Computed values

Task: estimate the binary-encounter-Bethe (BEB) theory on G0W0 levels//ωB97X-D3(BJ) result for gaseous W(CO)4(thf) (name: tetracarbonyl(tetrahydrofuran)tungsten) (remark: not checked against measurements).
Answer: maximum total electron ionization cross section σ$_{max}$ 31.6 Å² and electron energy at the peak of the ionisation cross section 80 eV

Q: What does DFT-r2SCAN give for an In atom (bonded to 5 O; 3.55 Å from the defect) at an O vacancy (charge +2; the missing O was bonded to 1 In and 2 Ga; nearest metals Ga at 1.7 Å, In at 2.3 Å, Ga at 2.9 Å, Ga at 3.0 Å and In at 3.5 Å) in amorphous In-Ga-Zn oxide (In:Ga:Zn = 3:2:1) (remark: not checked against measurements; a learned potential made the glass; without the cell's charged background, about 0.2 eV higher per unit of positive charge; with the core hole its sign may differ)?
A: The initial-state In 1s core-level binding energy shift relative to the In average in the defect-free film is 0.28 eV and the initial-state In 1s core-level binding energy shift relative to the same atom in the defect-free structure is 0.04 eV.